DFT results

1T-TiS2, Ru_Ti center, 1 in 9 / PBEsol (remark: doubtful: it includes the strain energy of another functional's geometry) / substitution energy 3.25 eV
La5In2As (I4/mcm), Ge substituting for As, 1 in 4 / HSE06 / substitution energy 0.96 eV
Cu3Au-type CrPt3, Ta_Cr center, 1 in 8 / MACE-MPA-0 (machine-learned potential) / substitution energy -1.83 eV
Sc2S3 (Fddd), Bi_S center (site 1 of 2), 1 in 24 / r2SCAN / substitution energy 4.12 eV